DFT results

Mg2ZnS3 (space group Cmc21), temperature: 300
functional: derived from AMSET without the carriers' screening of phonons (r2SCAN's bands fitted to HSE06's, with spin-orbit coupling), and from the phonons' Boltzmann equation (r2SCAN+rVV10)
peak figure of merit with electrons at 600 K for the lattice scaled from 300 K: 0.026

PON (space group I2₁2₁2₁, No. 24)
functional: HSE06
computed least direct gap: 7.22 eV
density: 2.67 g/cm³
energy above competing phases: -55 meV/atom